First-principles data

SrGe2As2, neutral arsenic vacancy in a sheet, vs. pure elements, 35 atoms/cell by r²SCAN → formation enthalpy 2.82 eV
InCr4NiSe8 (space group F-43m), neutral In interstitial, 28-atom cell, from the pure elements by r²SCAN (remark: doubtful) → formation enthalpy 0.91 eV